DFT results

* Ni4SiGe3 in No. 6, at 6 GPa: DFT-PBEsol longest distance from Ni to its first shell of neighbours 2.774 Å, change in volume -3.381 %
* Ni2Ge (dinickel germanide) in No. 62, -2.25% biaxial strain in the (001) plane: DFT-PBE longest distance from Ni to its first shell of neighbours 2.804 Å, strain normal to the (001) plane 2.805 %
* PtNiS2 in No. 47, +3% biaxial strain in the (001) plane: DFT-PBEsol longest distance from Ni to its first shell of neighbours 2.181 Å, strain normal to the (001) plane -2.372 %
* Ag2Cu3NiSn2 in Amm2, +1% biaxial strain in the (001) plane: DFT-PBEsol longest distance from Ni to its first shell of neighbours 2.934 Å, strain normal to the (001) plane -1.304 %
* Ag4CuNiSn2 in Pm, -3.6% biaxial strain in the (001) plane: DFT-PBE longest distance from Ni to its first shell of neighbours 3.429 Å, strain normal to the (001) plane 6.914 %
* Ni2GeSi in No. 31, -2% biaxial strain in the (010) plane: DFT-PBEsol longest distance from Ni to its first shell of neighbours 2.934 Å, strain normal to the (010) plane 2.454 %
* Pt2IrNiSi4 in No. 6, -1.5% uniaxial strain along [001]: DFT-PBE longest distance from Ni to its first shell of neighbours 2.885 Å, mean transverse strain 0.501 %
* MnCoPdNi in No. 25: DFT-PBEsol longest distance from Ni to its first shell of neighbours 2.674 Å
* Ru7Ni3 in No. 38: DFT-PBE longest distance from Ni to its first shell of neighbours 2.690 Å
* PtPdNi2Ge4 in Pm, -2% uniaxial strain along [001]: DFT-PBE longest distance from Ni to its first shell of neighbours 2.957 Å, mean transverse strain 0.684 %
* PtNi4CuAl6 in No. 6, +1% uniaxial strain along [010]: DFT-PBEsol longest distance from Ni to its first shell of neighbours 2.950 Å, mean transverse strain -0.406 %
* PtPdNi2Si4 in No. 6, +1.6% biaxial strain in the (001) plane: DFT-PBEsol longest distance from Ni to its first shell of neighbours 2.842 Å, strain normal to the (001) plane -1.572 %
* Ni3Al4 in No. 12, -2.4% biaxial strain in the (100) plane: DFT-PBEsol longest distance from Ni to its first shell of neighbours 2.513 Å, strain normal to the (100) plane 3.118 %
* CoNi7SiGe7 in No. 8, +2.25% biaxial strain in the (100) plane: DFT-PBEsol longest distance from Ni to its first shell of neighbours 2.925 Å, strain normal to the (100) plane -2.376 %
* PtNi3GeSi3 in Pm, +2% uniaxial strain along [100]: DFT-PBEsol longest distance from Ni to its first shell of neighbours 2.823 Å, mean transverse strain -0.784 %